We ran r2SCAN+D3(BJ) on V5Se2 (space group I4/mmm) (+1.5% shear strain between [100] and [001]) and found that its density of states within about 0.2 eV of the Fermi energy is 0.846 states/eV per atom, its strain energy per atom is -0.163 meV atom⁻¹ and its shear stress σs is -0.051 GPa. When tetragonal Fe4MnV5 (space group P4/mmm) is calculated with r2SCAN (remark: doubtful), the density of states within about 0.2 eV of the Fermi energy is 0.690 states/eV per atom, the spin polarization ratio near the Fermi energy is 29.40 % and the max. atomic spin moment ms is 2.903 μB. We ran PET-OMAD-S (machine-learned potential) on MoCr4Al (space group F-43m) and found that its volume per atom is 12 Å³/atom. We ran HSE06 on monoclinic Cu2HfTe3 (space group C2/m) ([100] axis strained by -3.6%, remaining dimensions unchanged) and found that its average nearest-neighbor distance is 2.615 Å, its minimum first-shell coordination distance d_min of Te is 2.583 Å and its distance from tellurium to the furthest atom in its first coordination sphere is 3.038 Å. We ran MACE-MPA-0 (machine-learned potential) on monoclinic Hf2MoO10W (space group Pm) ((001) biaxial strain, ε = +0.5%) and found that its volume per atom is 14 Å³/atom. When Au2InBi2 (space group P63/mmc) (at 6 GPa) is calculated with PET-OMat-S (machine-learned potential), the volume per atom is 25 Å³/atom. When triclinic O5Ta2 (space group P-1) (in the V2O5 lattice) is calculated with LMBJ (remark: doubtful), the mh* (harmonic average over directions) is 2.148 mₑ. When CsNa2As (space group R-3m) is calculated with LDA (remark: doubtful: it includes the strain energy of another functional's geometry), the E_f is -0.4 eV per atom. We ran PBEsol on rhombohedral CrN5Nb2Ti2 (space group R-3m) (R-3m-ordered, unlike-pair fraction 29%) and found that its volume per atom is 10 Å³/atom. We ran DD-RSH-CAM on triclinic C12H12N2Te2 (space group P-1) (-1.2% uniaxial strain parallel to [001]) and found that its theoretical E_gap is 3.1 eV. When hexagonal LiNbTe2 (space group P63/mmc) is calculated with PBEsol, the volume per atom is 22 Å³/atom. When triclinic C10H6Cl2N2O4 (space group P-1) ((001) biaxial strain, ε = +1%) is calculated with HSE06+D3(BJ) (remark: doubtful: the cell isn't fully relaxed), the theoretical lowest direct band-gap energy E_dir is 2.466 eV, the strain energy per atom is 0.260 meV atom⁻¹ and the average of the two in-plane principal stresses (tension taken as positive) is 0.070 GPa. We ran SCAN+rVV10 on Fe3Al (space group Fm-3m) (+2% biaxial strain in the (111) plane, other dimensions held) and found that its magnetic moment is 1.9 μB/atom. Experimentally, unstrained Fe3Al (Fm-3m) has a saturation moment per atom of 1.3 μB. We ran r2SCAN on rhombohedral Co3MoNbRu (space group R3m) and found that its density of states within about 0.2 eV of the Fermi energy is 0.968 states/eV per atom, its spin polarization ratio near the Fermi energy is -19.58 % and its max. atomic spin moment ms is 1.696 μB. We ran PBEsol on monoclinic Pb2S3 (space group C2/c) and found that its theoretical lowest direct band-gap energy E_dir is 0.851 eV. When cubic AgAlCuPt (space group F-43m) is calculated with HSE06, the volume per atom is 15 Å³/atom.